Computed values

Calculations on BBr₃* on Mo(111) with detailed balance with unit sticking on r2SCAN+rVV10//rev-vdW-DF2 (remark: the same calculation in rev-vdW-DF2 missed its lab check on binding energies; some starts fell apart, so it may be short-lived) yield a log10(k_des/s⁻¹) at 200 °C of -19.2, a log10(k_des/s⁻¹) at 300 °C of -13.0 and a log10(k_des/s⁻¹) at 400 °C of -8.8.